r2SCAN gives interstitial H (H_i) in PdMgDy (P-62m) (remark: 4f moments left out) a binding energy of one added H atom of 0.45 eV, a volume that one added H atom takes up of 3.2 Å³ and a change of the cell's net moment with one H atom added of 0.00 μB. r2SCAN gives interstitial H (H_i) in Ni2Gd3 (R-3) a binding energy of one added H atom of 0.95 eV, a volume that one added H atom takes up of -2.5 Å³ and a change of the cell's net moment with one H atom added of -0.72 μB. PBE gives interstitial H (H_i) in PtYCa2 (Pnma) a binding energy of one added H atom of 0.80 eV, a volume that one added H atom takes up of -6.2 Å³ and a change of the cell's net moment with one H atom added of 0.00 μB. r2SCAN predicts that interstitial H (H_i) in Al4Ir3Rh (I4/mmm) has a binding energy of one added H atom of -1.22 eV, a volume that one added H atom takes up of 4.4 Å³ and a change of the cell's net moment with one H atom added of 0.00 μB. r2SCAN predicts that interstitial H (H_i) in CuDySi (P63/mmc) (remark: 4f moments left out) has a binding energy of one added H atom of 0.19 eV, a volume that one added H atom takes up of 2.7 Å³ and a change of the cell's net moment with one H atom added of 0.00 μB. r2SCAN gives interstitial H in Ca3Pd13Sb2 (Cmmm) a binding energy of one added H atom of 0.16 eV, a volume that one added H atom takes up of 4.3 Å³ and a change of the cell's net moment with one H atom added of 0.00 μB. r2SCAN gives interstitial H (H_i) in Ru2DySiC (Cmcm) (remark: 4f moments left out) a binding energy of one added H atom of -0.27 eV, a volume that one added H atom takes up of 2.4 Å³ and a change of the cell's net moment with one H atom added of 0.00 μB. r2SCAN predicts that interstitial H (H_i) in PbPd2Ca3Sr2 (I-42m) has a binding energy of one added H atom of 0.95 eV, a volume that one added H atom takes up of -4.9 Å³ and a change of the cell's net moment with one H atom added of 0.00 μB. r2SCAN gives interstitial H (H_i) in Tl3PdNi2Y3 (P-62m) a binding energy of one added H atom of 0.88 eV, a volume that one added H atom takes up of 2.0 Å³ and a change of the cell's net moment with one H atom added of 0.00 μB. r2SCAN gives interstitial H (H_i) in Sn2Zr5Si (Cmcm) a binding energy of one added H atom of 0.51 eV, a volume that one added H atom takes up of -0.8 Å³ and a change of the cell's net moment with one H atom added of 0.00 μB. BEEF-vdW predicts that interstitial H (H_i) in Ga22Pt4Ir7Li11 (C2/m) has a binding energy of one added H atom of -0.80 eV, a volume that one added H atom takes up of 6.1 Å³ and a change of the cell's net moment with one H atom added of 0.00 μB. r2SCAN gives interstitial H (H_i) in AlTcGe (Fdd2) a binding energy of one added H atom of -1.33 eV, a volume that one added H atom takes up of 3.9 Å³ and a change of the cell's net moment with one H atom added of 0.00 μB. r2SCAN gives interstitial H (H_i) in IrRhYSi2 (P4/nmm) a binding energy of one added H atom of -0.56 eV, a volume that one added H atom takes up of 1.8 Å³ and a change of the cell's net moment with one H atom added of 0.00 μB. r2SCAN gives interstitial H (H_i) in Pd3Sr (Pm-3m) a binding energy of one added H atom of 0.69 eV, a volume that one added H atom takes up of 4.2 Å³ and a change of the cell's net moment with one H atom added of 0.00 μB. r2SCAN predicts that interstitial H (H_i) in AlB2-type Ga2Dy (remark: 4f moments left out) has a binding energy of one added H atom of 0.11 eV, a volume that one added H atom takes up of 0.0 Å³ and a change of the cell's net moment with one H atom added of 0.00 μB. r2SCAN predicts that interstitial H (H_i) in Al2DySi2 (P-3m1) (remark: 4f moments left out) has a binding energy of one added H atom of -0.43 eV, a volume that one added H atom takes up of 2.6 Å³ and a change of the cell's net moment with one H atom added of 0.00 μB. BEEF-vdW gives interstitial H in ThAl4 (Imma) a binding energy of one added H atom of -0.16 eV, a volume that one added H atom takes up of 1.5 Å³ and a change of the cell's net moment with one H atom added of 0.00 μB. r2SCAN predicts that interstitial H (H_i) in Ga2Rh3Ge5 (Fmm2) has a binding energy of one added H atom of -0.84 eV, a volume that one added H atom takes up of 3.6 Å³ and a change of the cell's net moment with one H atom added of 0.00 μB. r2SCAN gives interstitial H (H_i) in Cd4Pd13Pr6 (Im-3m) (remark: 4f moments left out) a binding energy of one added H atom of 0.29 eV, a volume that one added H atom takes up of 2.2 Å³ and a change of the cell's net moment with one H atom added of 0.00 μB. r2SCAN gives interstitial H (H_i) in NiLaSb (P63/mmc) a binding energy of one added H atom of 0.61 eV, a volume that one added H atom takes up of 3.6 Å³ and a change of the cell's net moment with one H atom added of 0.00 μB. r2SCAN gives interstitial H (H_i) in NiGd2 (P63/mmc) a binding energy of one added H atom of 0.79 eV, a volume that one added H atom takes up of 1.3 Å³ and a change of the cell's net moment with one H atom added of -0.37 μB. r2SCAN predicts that interstitial H (H_i) in Cu4ThLa (P6/mmm) has a binding energy of one added H atom of 0.44 eV, a volume that one added H atom takes up of 3.3 Å³ and a change of the cell's net moment with one H atom added of 0.00 μB. r2SCAN predicts that interstitial H in BaAcAl6 (Pmm2) has a binding energy of one added H atom of 0.59 eV, a volume that one added H atom takes up of -1.3 Å³ and a change of the cell's net moment with one H atom added of 0.00 μB. r2SCAN predicts that interstitial H (H_i) in Ni3Sc (Pm-3m) has a binding energy of one added H atom of 0.37 eV, a volume that one added H atom takes up of 1.4 Å³ and a change of the cell's net moment with one H atom added of -0.80 μB.